Calculated properties

ωB97M-V/SMD//B3LYP-D4 with no outer waters predicts that the aqueous [AuBr(H<sub>2</sub>O)<sub>3</sub>]²⁺ ion (square planar, singlet) has a Wiberg bond order from Au to Br of 0.69, a lowest Wiberg bond order from Au to water of 0.24 and a highest Wiberg bond order from Au to water of 0.39.